| Compound | Symmetry | Case | Method | Lowest ω_opt(Γ) (< 0 if imaginary) [cm⁻¹] |
|---|---|---|---|---|
| B2NP | R3m | - | LDA | 294.1 |
| SrN2 (strontium diazenide) | I4/mmm | lattice fixed to that of CaN2 | PBEsol | 339.7 |
| AlB2-type HfB2 | P6/mmm | +0.8% biaxial strain in the (0001) plane | LDA | 458.2 |
| Cr2Ga | I4/mmm | - | PBEsol | 209.7 |